DFT-r2SCAN run on fluorite americium dioxide, +1.5% biaxial strain in the (001) plane (remark: doubtful) finished: mean density of states in a window of roughly ±0.2 eV centred on E_F = 0.726 states/eV per atom, average band velocity magnitude at E_F = 2.397 10⁵ m/s, spin polarization ratio near the Fermi energy = 100 %
HISS run on CeAs5 (space group No. 11), at 4.5 GPa finished: theoretical bandgap = 0.00 eV
DFT-r2SCAN run on Cu3AsTe4 (space group No. 121) finished: lattice parameter a = 5.982 Å, lattice parameter c = 11.85 Å, crystal density = 6.079 g cm⁻³, average nearest-neighbor distance = 2.561 Å, distance from arsenic to the closest atom in its first coordination shell = 2.696 Å, distance from arsenic to the furthest atom in its first coordination sphere = 2.696 Å
r²SCAN0+SOC run on CsZnP (space group No. 187), -1.6% uniaxial strain along [1-100] finished: theoretical minimum direct energy gap = 2.307 eV, E_strain = 2.158 meV atom⁻¹, σ_uniaxial (tensile > 0) = -1.538 GPa
MACE-MPA-0 (machine-learned potential) run on KNaTl2Cl8 (space group No. 82), -3% uniaxial strain along [100], other dimensions held finished: E_strain = 1.929 meV atom⁻¹, σ_uniaxial (tensile > 0) = -0.688 GPa
DFT-r2SCAN run on NaLa2TaO6 (space group P21/c), +2.4% biaxial strain in the (100) plane (remark: doubtful) finished: m_e* = 1.46 m₀
DFT-r2SCAN run on VCo3Ni2 (space group No. 12) (remark: doubtful) finished: mean density of states in a window of roughly ±0.2 eV centred on E_F = 0.914 states/eV per atom, spin polarization ratio near the Fermi energy = -55.14 %, maximum local spin moment = 1.615 μ_B
DFT-HSE06 run on HfCrRuAl (space group No. 216), +2.4% biaxial strain in the (111) plane finished: maximum local spin moment = 3.445 μ_B
HISS run on Mn4NiC2As (space group P-6m2), +0.8% biaxial strain in the (11-20) plane finished: theoretical bandgap = 0.00 eV
HSE06+BSE run on MgZnAl4O8 (space group No. 38) finished: ground-state direct-exciton binding energy = 0.918 eV, E_opt (first bright exciton) = 5.318 eV, reflectivity R(λ = 589 nm) = 8.250 %, n at 589 nm = 1.806
EAM (force field) run on CoCu3 (space group No. 65) finished: G_H = 55.52 GPa, VRH Young's modulus = 146.0 GPa, Poisson's ratio ν_H in the Hill approximation = 0.315, longitudinal wave velocity of the polycrystalline aggregate = 4.802 km s⁻¹, isotropic aggregate V_S = 2.498 km s⁻¹, elastic-constant Debye temperature T_D = 367.2 K
DFT-HSE06 run on magnesium hexafluorostannate (space group No. 148) finished: theoretical minimum direct energy gap = 7.621 eV, G_H = 27.75 GPa, VRH Young's modulus = 53.63 GPa, elastic stiffness c11 = 49.18 GPa, elastic stiffness c12 = -22.31 GPa, elastic stiffness c13 = 13.07 GPa
DFT-r2SCAN run on Ti3Au2In (space group P4/mmm), at 4 GPa finished: theoretical bandgap = 0.00 eV
rev-vdW-DF2 run on orthorhombic mercury(II) oxide, -0.75% uniaxial strain along [100] finished: m_e* = 1.05 m₀
MS-B86bl run on Sc2Rh4ZnAl (space group No. 166), on the lattice of Sc2Rh4ZnSn finished: mean density of states in a window of roughly ±0.2 eV centred on E_F = 0.333 states/eV per atom
DFT-r2SCAN run on aluminum monoxycarbide (space group No. 166) finished: directionally averaged hole effective mass (harmonic mean) = 0.621 m₀